| Crystal | Space group | System | Method | Remark | Result |
|---|---|---|---|---|---|
| InGaZnO$_4$ with an amorphous structure | - | reaction Ga-O + NH3 → Ga-NH2 + H-O of one molecule with one Ga-O bond, at one 1.84 Å bond picked as typical, with the attacked Ga bonded to 4 O, and the leaving O to 2 Ga and 1 Zn at angles of 115° and 122° to the bond | r²SCAN+rVV10 | barely checked against measurements; a learned potential made the glass; other bonds change too; probably about 0.2 eV too low, to judge by coupled cluster on molecules; the search is unsure in glasses with a metal; includes the molecule's move from another atom, where it may react more easily; the attacked bond doesn't fully break | reaction barrier measured from the molecule's most stable state beside the bond 0.95 eV |
| clean CoSi$_2$(111) (Si-Co-Si trilayer at the surface) after uptake of 3.6 Br/nm² | - | 1.10 nm² cell | r²SCAN+rVV10 | - | total number of ruptured back bonds in the cell 0 |
| HfZrO4 | Pc | La on Hf's site next to Mg on Hf's site, polar orthorhombic phase, Hf and Zr in alternate (001) planes, charge 0, spin 1/2, about C1 symmetry | PBEsol on HSE06 geometries | a lower, rearranged state exists | net spin magnetization summed over all Hf sites 0.00 electrons; net spin magnetization summed over all La sites 0.00 electrons; net spin magnetization summed over all Mg sites 0.00 electrons; net spin magnetization summed over all O sites 1.02 electrons; net spin magnetization summed over all Zr sites -0.02 electrons |
| H-covered Ge(111) with one adatom bound to each topmost Ge | - | etch step (*Ge)GeF3 + H2O(g) → *GeH + GeF3(OH)(g) (H2O breaking the last Ge-Ge back bond; once the site has reacted with 2 HF), 1.25 nm² cell | transition-state theory on RPBE//r²SCAN+rVV10 | r2SCAN+rVV10 missed its lab check on barriers | log₁₀[r(1 Torr, 25 °C)/s⁻¹] for reaction from the gas phase (r per free site) -21.9; log₁₀[r(1 Torr, 250 °C)/s⁻¹] for reaction from the gas phase (r per free site) -11.0; log₁₀[r(1 Torr, 600 °C)/s⁻¹] for reaction from the gas phase (r per free site) -5.0 |
| h-BN | - | pair made of beryllium incorporated on the boron sublattice and beryllium incorporated on the boron sublattice, at the measured lattice, charge -1, spin 1/2, about C2 symmetry, nucleus: Be with 3 N at 1.55 to 1.58 Å, part of the defect, 1.58 Å from the atom with the most spin, mean of 2 alike | r²SCAN on HSE06 geometries | - | ⁹Be Fermi contact parameter 4.74 MHz; ⁹Be dipolar HFC constant A$_{dip}$ (A∥ = A$_{iso}$ + 2A_dip) -2.01 MHz; quadrupole interaction constant eQV_zz/h for ⁹Be 2.24 MHz; local spin population from Voronoi analysis 0.015 electrons |
| monoclinic HfO$_2$ | - | pair made of hydrogen at an interstitial site and calcium incorporated on the hafnium sublattice, net spin 1 μB at charge 0 and 0 μB at charge -1 | DFT (r2SCAN) | one charge is never the lowest (negative U) | generalized coordinate change ΔQ, charge states 0/-1 2.70 amu^½ Å; largest single-atom relaxation between charge states 0 and -1 0.20 Å |
| A-La$_2$O$_3$ | - | pair made of hafnium incorporated on the lanthanum sublattice and fluorine incorporated on the oxygen sublattice, charge +2, on the O site with 6 La at 2.73 Å, atom: O with 1 Hf at 2.20 Å, 4 La at 2.60 to 2.80 Å and 2 O at 2.72 to 2.80 Å, 2.2 Å from the defect | DFT (r2SCAN) | - | ground-state Bader charge of O -1.41 e; change in O Bader charge relative to the perfect crystal 0.03 e |
| a-Si$_3$N$_4$ with F and NH after structural rearrangement | - | one impact of a neutral 50 eV Ar atom, incident at 75° from the normal, on a line that passes 1.95 Å from F 0.4 Å below the top and 1.99 Å from H 0.7 Å above the top, slab at 0 K, depths below the host's highest atom, negative above it | r²SCAN molecular dynamics | one trajectory, not a mean; a learned potential made the glass | slab KE at t = 168.6 fs 2.55 eV; slab KE at t = 249.6 fs 1.62 eV |
| amorphous multicomponent oxide with In, Ga and Zn cations in a mole ratio of 3:1:1 | - | O atom (bonded to 2 In and 1 Zn; 3.50 Å from the defect) at an O vacancy (charge +2; the missing O was bonded to 2 In, 1 Ga and 1 Zn; nearest metals Zn at 2.3 Å, In at 2.5 Å, In at 2.7 Å, Ga at 2.9 Å and In at 3.1 Å) | HSE06 on r²SCAN geometries | such values missed their lab check; a learned potential made the glass; the sign means little, as η is near 1 | electric quadrupole coupling constant C_Q of the O-17 nucleus 3.79 MHz |
| β-ZrF$_4$(100) with one added ZrF$_4$ unit | - | reaction Zr* + 4 F* + 2 iPrOH(g) → ZrF2(OiPr)2(g) + 2 HF(g) at the added Zr atom (originally bonded to 6 F), 1.54 nm² cell | HSE06-D3(BJ)//r²SCAN+rVV10 | r2SCAN+rVV10 missed its lab check on which materials etch | energy change of the overall reaction per etched atom 2.28 eV |
| clean Si(111)-2×2 with adatoms | - | reaction In(CH3)3(g) → In(CH3)2* + CH3* (dissociative adsorption; In(CH3)2 goes to the Si rest atom and CH3 to the Si adatom) at an adatom and the nearest rest atom (bare Si and bare Si), 1.54 nm² cell | transition-state theory on HSE06-D3(BJ)//r²SCAN+rVV10 | r2SCAN+rVV10 missed its lab check on barriers | lg(k/s⁻¹), adsorbed state → TS, at 400 °C 12.1; lg(k/s⁻¹), adsorbed state → TS, at 600 °C 12.2; lg(k/s⁻¹), adsorbed state → TS, at 800 °C 12.2; lg(k/s⁻¹), adsorbed state → TS, at 1000 °C 12.3 |
| N2 O1 Si2 | Cmc2$_1$, no. 36 | sulfur at an interstitial site, in the lowest form on its migration path | DFT (r2SCAN) | a rival form or path lies close; not checked against measurements | minimum principal component of the elastic dipole tensor for q = 0 (positive = expansive) 3.5 eV; intermediate eigenvalue of the elastic dipole tensor in charge state 0 (positive for lattice expansion) 6.3 eV; largest principal value of the elastic dipole tensor in charge state 0 (positive for lattice expansion) 7.8 eV |
| interstitial Rh in a-SiOₓ with stoichiometry parameter x = 1.5 | - | charge +3, Fermi level at mid-gap, mean over cells' lowest sites | r²SCAN+rVV10 on r²SCAN geometries | not checked against measurements; the glass is a bond-switching model; the glass settled further in some cells | solution energy referenced to bulk Rh 6.96 eV; solution energy (atomic Rh reference) 1.17 eV |
| O vacancy near the interface of amorphous Al$_2$O$_3$ on single-layer WSe$_2$ | - | 3.8 Å into the amorphous Al2O3 from interface 2, at a site bonded to 3 Al | HISS | one site in one model; one charge is only metastable; a nearby site is lower; a lower state of another sort isn't counted; not converged with the cell's size; a lower structure may be missing; the same calculation in HSE06 missed its lab check | ε(+2/0) − E$_{VBM}$ (monolayer WSe$_2$) 1.96 eV |
| bare Au(111) | - | ordered monolayer of the alkyne C12H5F17 (R-C≡CH → RCC* + ½ H2, R = 1H,1H,2H,2H-perfluorodecyl), 3.43 molecules per nm², 1 per cell | rev-vdW-DF2 | this kind of calculation missed its lab check; such changes were mostly too negative; without the herringbone reconstruction | work function change upon coating -0.39 eV |
| SiH$_2$I$_2$ on the Si-terminated TiSi$_2$(111) slab (Strukturbericht C54, initial Cl adatom density 10.3 per nm²) | - | 1.36 nm² cell | optB88-vdW//rev-vdW-DF2 | the same calculation in rev-vdW-DF2 missed its lab check on clean surfaces; the surface itself rearranges; the layer rearranges into a lower form than its reference; the layer has a lower arrangement that the search missed; may include a further rebuilding of the surface | surface binding energy of the adsorbate, E$_b$ (negative if bound) -0.68 eV |
| reactant complex for gas-phase abstraction from Zn(CH$_3$)$_2$ by NH$_2$ to give Zn(CH$_2$)(CH$_3$) and NH$_3$ | - | doublet | ωB97M-V//ωB97X-D3(BJ) | not checked against measurements | H(298 K) − ΣH(free reactants, 298 K) -55.0 kJ mol⁻¹ |
| argutite (GeO$_2$) | - | technetium incorporated on the germanium sublattice, in its lowest form at each charge | hybrid DFT (HSE06) | not checked against measurements | (0/+) thermodynamic transition level above the valence band edge 1.32 eV; ∂(ε(+1/0) − E$_{VBM}$)/∂P 7 meV/GPa; pressure coefficient of the (+1/0) transition level relative to the conduction band, as depth below the CBM 46 meV/GPa |
| N_Si + H near the HfO$_2$/Si(001) interface | - | 8.2 Å into the Si from interface 2, the lower (001) face of Si against HfO2 | HISS | one site in one model; shallow levels aren't counted; the passivant doesn't stay bonded at the defect | equilibrium charge state for any Fermi level position in the Si gap 0.00 e |
| aqueous half-reaction [Ru(NH3)4(H2O)2]⁴⁺ + e⁻ ⇌ [Ru(NH3)4(H2O)2]³⁺ | - | - | ωB97M-V/SMD//B3LYP-D4 with 12 explicit outer waters | the method's mean absolute error on like measurements is 0.19 V; a species often fell apart among outer waters | E° vs SHE 2.12 V |
| amorphous multicomponent oxide with In, Ga and Zn cations in a mole ratio of 2:3:1 | - | H atom (of a hydroxyl; nearest O at 1.001 and 1.66 Å; its O has Zn at 2.18 Å (which has 6 O), In at 2.20 Å (3 O), In at 2.28 Å (6 O)) at interstitial H (charge -1; as a hydroxyl; nearest metals Zn at 2.2 Å, In at 2.4 Å, In at 2.6 Å, In at 2.8 Å and Ga at 3.3 Å) | DFT (r2SCAN) | such values missed their lab check, which had only other elements; a learned potential made the glass; metals trap two of the electrons, and in HSE06 such forms are almost never as stable as charge +1 | ²H NMR quadrupolar coupling parameter C_Q 0.194 MHz; electric field gradient asymmetry parameter 0.08 |
| Hf$_{0.5}$Zr$_{0.5}$O$_2$:Er (Pca2₁, 6.25% cation-site substitution, 1.56% of O sites vacant for charge balance) | - | (111) film at -2% biaxial strain, one quasi-random Hf15Zr15Er2O63 cell, uniform polarization reversal with oxygen crossing the cation planes, through Pbcm | r²SCAN+rVV10 | not checked against measurements | polarization switching barrier 133.9 meV per formula unit; energy of the polarization-reversed state with respect to the starting state, for a fixed dopant arrangement 9.1 meV per formula unit; half the switched polarization along c 65.4 μC cm⁻²; out-of-plane spontaneous polarization 39.0 μC cm⁻² |
| CH$_3$* on Ru(10$\bar{1}$5) with C5H5 preadsorbed at 1.8 nm⁻² | - | 1.69 nm² cell | RPBE//rev-vdW-DF2 | the same calculation in rev-vdW-DF2 missed its lab check on clean surfaces; the clean surface's cell may differ in width | shift in adsorption energy vs. the clean surface (positive if weaker) 0.11 eV |
| a-HfO$_2$/a-SiO$_2$ stack | - | Hf atom (bonded to 5 O at 1.96 to 2.28 Å and 2 H at 2.00 to 2.33 Å; bonded to the added H; 1.5 Å into the amorphous HfO2 from the interface) at an O vacancy with added 2 H (charge 0; 0.6 Å into the amorphous HfO2 from the interface) in a stack | PBEsol ΔSCF on HSE06 geometries | atoms' shifts narrowly missed their lab check; one small model of the interface; includes a wider rearrangement of the stack; the frozen core made Hf's shifts 21% too large in test molecules | Hf 4f core-level shift with respect to the mean binding energy in the interior of a-HfO$_2$ without the defect -0.07 eV; ΔE$_{init}$(Hf 4f) relative to the mean binding energy inside defect-free a-HfO$_2$ -0.10 eV; total minus initial-state Hf 4f BE shift, both measured from the mean line inside the amorphous HfO$_2$ with the defect absent 0.03 eV |